DFT results

HISS predicts that an O vacancy near the interface of amorphous Al2O3 on amorphous InGa3Zn2O8 (2.0 Å into the amorphous Al2O3 from interface 1) (remark: one site in one model; one charge is only metastable; includes a wider rearrangement of the stack; an unsure charge correction; a lower structure may be missing; the same calculation in HSE06 missed its lab check) has a (+2/+1) charge transition level above the VBM of amorphous InGa3Zn2O8 of 5.02 eV and a (+2/0) charge transition level above the VBM of amorphous InGa3Zn2O8 of 3.99 eV.
HSE06 hybrid DFT predicts that a near-interface Ga vacancy with added H in an amorphous HfO2/amorphous InGa3Zn2O8 stack (a-InGa3Zn2O8 side of interface 1, d = 3.0 Å) (remark: one site in one model; the glass itself may hold the carrier; the passivant doesn't stay bonded at the defect; the defect moves or rebonds away from this site; includes a wider rearrangement of the stack; an unsure charge correction; this method missed its lab check) has a (+4/+3) charge transition level above the VBM of amorphous InGa3Zn2O8 of 0.78 eV.